Simulation summary

KBiPt2O6 (C2/m) by r2SCAN+rVV10 → cell volume per atom 17.0 Å³ per atom
Ca₂Ni₃Mn₂O₁₂ (P1̄, No. 2) by r2SCAN+U → max. atomic moment 2.51 μ_B, magnetic polarization J 0.00 T, E(lowest non-FM order) − E(FM) -7 meV per magnetic atom
PbMgF₆ (R3̄, No. 148) by HSE06 → ΔE_f -2.62 eV/atom
TlIrF₈ (P1̄, No. 2) by r2SCAN → calculated bandgap 0.78 eV
TlAgF₆ (P1̄, No. 2) by AFQMC on cohesion (against r2SCAN) → ΔE_coh (AFQMC − DFT) -0.14 eV/atom
Mg₂NBr (R3̄m, No. 166) by HSE06 → calculated bandgap 3.35 eV
BaPrNi₂O₆ (R3̄, No. 148) by r2SCAN (remark: 4f moments left out; the magnetic order is undecided) → max. atomic moment 1.40 μ_B, magnetic polarization J 0.10 T, E(lowest non-FM order) − E(FM) 0.0 meV per magnetic atom
LaAuOS (P4/nmm) by r2SCANh → calculated bandgap 1.33 eV